DFT results

Formula; Space group; System; Method; Surface energy [J/m2]
TaMoCo6; P-6m2; (0001) surface; DFT-r2SCAN; 2.6